Hf2Ti3N5 in Immm was studied in PET-OMat-S (machine-learned potential), where its ΔEf equals -1.8 eV/atom.
Within PBE, Ta4GeAlC2 in P-6m2 is found to have a ΔEf of -0.5 eV/atom.
NaGeI3 in R3m was studied in PET-OMat-S (machine-learned potential), where its ΔEf equals -0.7 eV/atom.
PdNiGe in P3m1 was studied in PBE, where its ΔEf equals -0.3 eV/atom.
Co4InBi in P-6m2 was studied in SevenNet-0 (machine-learned potential), where its ΔEf equals 0.3 eV/atom.
Within PBEsol, PdCo2MnNi4 in P-4m2 is found to have a ΔEf of 0.0 eV/atom.
Within PBEsol, Ba2LaPO6 in Fm-3m is found to have a ΔEf of -2.9 eV/atom.
Within PBEsol, InGaN2 in Pna21 is found to have a ΔEf of -0.3 eV/atom.